Calculated properties

alpha-Al2O3 in R-3c, Re on Al's site, charge +1, spin 3/2, about C3 symmetry, nucleus: O with 3 Al at 1.86 to 2.01 Å and 1 Re at 1.98 Å, 1.98 Å from the atom with the most spin, mean of 3 alike; DFT-HSE06 (remark: the sign means little, as η is near 1); ¹⁷O quadrupolar coupling constant CQ: 2.79 MHz; ηQ: 0.94
Mn replacing Si at the (101) twin boundary in NiSi with the MnP structure, one segregated atom for every 1.01 nm² of boundary; DFT-r2SCAN (remark: not checked against measurements; the fracture surfaces are metastable); change in ideal work of separation per segregant atom, Rice-Wang thermodynamic model, segregant at its most favourable site on either fracture surface (negative if embrittling): 0.04 eV; ΔW_sep per unit area with the solute on its preferred fracture surface, at the most stable site: 0.01 J m⁻²; energy to transfer the solute from a substitutional site in bulk NiSi to its most stable site on either fracture surface: -0.33 eV
interstitial Ta atom in fluorinated silicate glass (SiOF) containing 7% F, in the +2 charge state, mean over the most stable site of each cell; DFT-r2SCAN (remark: the glass is a bond-switching model); electrons lost by Ta according to Bader charge analysis: 2.25 e; total spin moment M_tot: 1 Bohr magnetons
Si0.5Ge0.5(100)-(2×1), with one Cl on each dimer atom, etch step (*Ge)(*Si)GeCl2 + HCl(g) → (*Ge)GeCl3 + *SiH (HCl breaking the Ge-Si back bond; once the site has reacted with 1 HCl), at the Ge that starts bonded to Cl at 2.17, Cl at 2.18, Si at 2.41 and Ge at 2.45 Å, whose 2.41 Å bond breaks, 1.22 nm² cell; r²SCAN+rVV10 (remark: includes the strain of a crowded layer; one random arrangement of the alloy); Ge-Cl distance at the transition state (a bond that the reaction forms): 2.49 Å; Si-H distance at the transition state (a bond that the reaction forms): 1.85 Å; scissile Cl–H bond length in the transition structure: 1.47 Å; scissile Ge–Si bond length in the transition structure: 3.11 Å; lower bound on the imaginary frequency of the transition state: 670 1/cm
cleavage of the Ge-Ge linkage in the Ge cluster model GeH2(OH)-GeH3 by aqueous F⁻ together with NH4⁺, +3 explicit H2O, [preassociated etchant] = 1 M, direct path, no adduct, not the lowest found; ωB97M-V/SMD//B3LYP-D4 (remark: this method missed its lab check; ωB97M-V's barriers for Ge and SiGe are far above those from measured etch rates); largest free energy barrier at 25 °C measured from the reactants or any preceding minimum: 125.6 kJ/mol
gaseous WF5(OH), name: pentafluoro(hydroxo)tungsten; binary-encounter-Bethe (BEB) theory on G0W0 levels//ωB97X-D3(BJ) (remark: not checked against measurements); total electron ionization cross section at 200 eV: 10.7 Å²; total electron ionization cross section at 500 eV: 7.12 Å²; total electron ionization cross section at 1000 eV: 4.54 Å²
InAlP2 in P-4m2, Li on In's site; DFT-HSE06 (remark: may be too deep); E(0/-) - E_VBM: 0.27 eV; E_CBM - E(0/-): 1.99 eV; E(-/2-) - E_VBM: 0.60 eV; E_CBM - E(-/2-): 1.67 eV
O vacancy with 2 H atoms added near the interface between orthorhombic Hf0.5Zr0.5O2(100) and amorphous Al2O3, distance from interface 1 into the amorphous Al2O3: 0.7 Å; DFT-HSE06 (remark: one site in one model; not checked against measurements); binding energy (positive if bound) relative to 2 separate atoms of interstitial H 5.4 Å into the amorphous Al2O3 (Fermi level at the CBM of orthorhombic Hf0.5Zr0.5O2): 0.77 eV
AlH(CH3)2Cl* + Cu* → AlH(CH3)Cl* + Cu(CH3)* on η2-CuAl(001) (axes b < c < a) with mixed Al/Cu termination; harmonic transition-state theory on RPBE//rev-vdW-DF2 (remark: the saddle is only one stage's, and another may be higher; DFT didn't follow the whole path); log10 of the site-normalized forward rate constant in s⁻¹ at unit coverages, 200 °C: 3.4; log10 of the site-normalized forward rate constant in s⁻¹ at unit coverages, 300 °C: 4.9; log10 of the site-normalized forward rate constant in s⁻¹ at unit coverages, 400 °C: 6.0; log10 kb (s⁻¹ per site, unit coverages) at 300 °C: 2.9
amorphous SiO2 bearing F, in a rearranged configuration, one impact of a neutral 25 eV Kr atom, normal incidence, aim point 0.1 Å from the highest-lying Si, line–atom distances 0.89 Å (F, 0.8 Å above top) and 0.10 Å (Si, 0.4 Å below top), 0 K slab; r²SCAN molecular dynamics (remark: not checked against measurements; the total energy wasn't well conserved; one trajectory, not a mean; a learned potential made the glass); Kr kinetic energy after reflection: 0.54 eV; percentage of initial kinetic energy retained by the reflected krypton: 2.1 %
Li-doped ZnTe (F-43m, 5.6×10²⁰ cm⁻³, 3.12% of Zn sites substituted), ordered neutral dopants, r2SCAN+rVV10 lattice parameters of the pristine host, spin-orbit coupling neglected; DFT-r2SCAN (remark: the same calculation in HSE06 missed its lab check); absorption-edge blueshift: 0.310 eV; optical effective mass of the valence-band holes: 0.538 m_e; unscreened plasma energy ħω_p: 1.19 eV
Si dangling bond (Si₂Ge back-bonds) near the interface of SiO2 with Si0.5Ge0.5(001) strained to the Si lattice, 0.8 Å into the Si0.5Ge0.5 from interface 2, total charge 0, reaction: Si-H + H′2 → Si-H′ + HH′; DFT-r2SCAN (remark: one path at one site in one model; the same calculation in HSE06 missed its lab check); E(initial) w.r.t. isolated passivated site (q = 0) + gas-phase H2: 0.26 eV; ETS − [E(neutral passivated site) + E(H2, gas)]: 2.60 eV; FS energy vs. lone neutral passivated center and H2(g): 0.64 eV